## 3-layer stack of WSi2N4 in AbBcBbA BaAcAaB AbBcBbA stacking, sites labeled bottom to top, uppercase for anions and lowercase for cations
r2SCAN+rVV10 results
interlayer gap d between layers 1 and 2 from the bottom, measured between facing atomic planes: 2.897 angstrom
interlayer gap d between layers 2 and 3 from the bottom, measured between facing atomic planes: 2.897 angstrom